Calculated properties

r2SCAN+rVV10//rev-vdW-DF2 run on decomposition of surface-bound AlF₂ to surface-bound AlF and fluorine adatom on W(110) (remark: the same calculation in rev-vdW-DF2 missed its lab check) finished: intrinsic activation energy of the surface step, from the adsorbed reactant = 0.55 eV
r2SCAN+rVV10//rev-vdW-DF2 run on SiH₂I₂* → SiH₂I* + I* on the Si-terminated TaSi₂(101̄2) surface (remark: the same calculation in rev-vdW-DF2 missed its lab check; it probably has a faster way to split) finished: intrinsic activation energy of the surface step, from the adsorbed reactant = 0.10 eV, E_TS − E(gas-phase reactant) = -1.05 eV
r2SCAN+rVV10//rev-vdW-DF2 run on reaction SiI* → I* + Si* on Ru/Si-terminated CsCl-type RuSi(110) (remark: the same calculation in rev-vdW-DF2 missed its lab check) finished: intrinsic activation energy of the surface step, from the adsorbed reactant = 0.41 eV
optB88-vdW//rev-vdW-DF2 run on the reaction Ti(N(CH3)2)Cp(NH)* → Ti(N(CH3)2)(Cp)* + NH* on N/Ti-terminated TiN(100) (remark: the same calculation in rev-vdW-DF2 missed its lab check) finished: intrinsic activation energy of the surface step, from the adsorbed reactant = 2.42 eV
RPBE//rev-vdW-DF2 run on surface reaction Ti(CH₃)₂* → Ti(CH₃)* + CH₃* on the Si termination of TiSi(210) indexed with b < c < a finished: intrinsic activation energy of the surface step, from the adsorbed reactant = 1.14 eV
rev-vdW-DF2 run on AlH₂(N(CH₃)₃)* → AlH₂* + N(CH₃)₃* on the Cu(111) surface (remark: this method missed its lab check) finished: intrinsic activation energy of the surface step, from the adsorbed reactant = 0.78 eV
r2SCAN+rVV10//rev-vdW-DF2 run on CCHC* → CHC* + C* on O-precovered Ru(0001) (3.9 O/nm²), A = 1.02 nm² (remark: the same calculation in rev-vdW-DF2 missed its lab check on clean surfaces' barriers; the barrier may be too high, as the path starts above the reactants' lowest state) finished: intrinsic activation energy of the surface step, from the adsorbed reactant = 1.44 eV, reverse reaction barrier with respect to separately adsorbed products = 1.00 eV, coverage-induced shift of the transition-state energy from its clean-surface value, both relative to the gas phase = 1.24 eV
rev-vdW-DF2 run on cyclo[C(CH₂CH₃)(SiCl₂)CHCHCHCH]* decomposition to adsorbed ethylcyclopentadienyl and SiCl₂* over Si-terminated CoSi₂(111) (remark: this method missed its lab check) finished: intrinsic activation energy of the surface step, from the adsorbed reactant = 0.76 eV
RPBE//rev-vdW-DF2 run on surface reaction SiH₂N(C(CH₃)(NCH(CH₃)₂))(CH(CH₃)₂)(ads) → iPr-amd(ads) + SiH₂(ads) on the Co/Si termination of CoSi(100), iPr-amd: N,N'-diisopropylacetamidinate finished: intrinsic activation energy of the surface step, from the adsorbed reactant = 0.19 eV
RPBE//rev-vdW-DF2 run on TiF₄(ads) → TiF₃(ads) + F(ads) on TiSi₂(111) (C54 phase, Si termination, Si precoverage 8.8 nm⁻²), A = 1.36 nm² (remark: DFT didn't follow the whole path; the saddle is mainly another motion than the bond's breaking; the reactant is unbound in this method, so this means little) finished: intrinsic activation energy of the surface step, from the adsorbed reactant = 0.80 eV
optB88-vdW//rev-vdW-DF2 run on CH₃CH₂CH₂* → CH₃CHCH₂* + H* on the Al-terminated Al₃Ti(110) surface (remark: the same calculation in rev-vdW-DF2 missed its lab check) finished: intrinsic activation energy of the surface step, from the adsorbed reactant = 1.18 eV
optB88-vdW//rev-vdW-DF2 run on the reaction NH* → H* + N* on Si-terminated ZrSi2(021) (axes c < a < b) (remark: the same calculation in rev-vdW-DF2 missed its lab check) finished: intrinsic activation energy of the surface step, from the adsorbed reactant = 1.45 eV
r2SCAN+rVV10//rev-vdW-DF2 run on Al–Br scission in adsorbed Al(CH₃CH(CH₂)CH₃)3Br yielding surface-bound Al(CH₃CH(CH₂)CH₃)3 and Br fragments on Al/Sc-terminated Al₃Sc(111) (remark: the same calculation in rev-vdW-DF2 missed its lab check; only an estimate, as no saddle converged) finished: intrinsic activation energy of the surface step, from the adsorbed reactant = 0.35 eV
RPBE//rev-vdW-DF2 run on reaction Rh(CH₂CCH₂)(CO)₂* → Rh(CO)₂* + CH₂CCH₂* on Si-terminated MnP-type RhSi(011) (axes b < a < c) finished: intrinsic activation energy of the surface step, from the adsorbed reactant = 0.83 eV
optB88-vdW//rev-vdW-DF2 run on dissociation of adsorbed cyclo[C(CHC)CHCHCHCH] into cyclo[C(CC)CHCHCHCH]* and H* on Mo(110) (remark: the same calculation in rev-vdW-DF2 missed its lab check) finished: intrinsic activation energy of the surface step, from the adsorbed reactant = 0.85 eV
optB88-vdW//rev-vdW-DF2 run on dissociation of adsorbed Al(CH₃) into Al* and CH₃* on Al/Rh-terminated RhAl(110) (remark: the same calculation in rev-vdW-DF2 missed its lab check) finished: intrinsic activation energy of the surface step, from the adsorbed reactant = 1.47 eV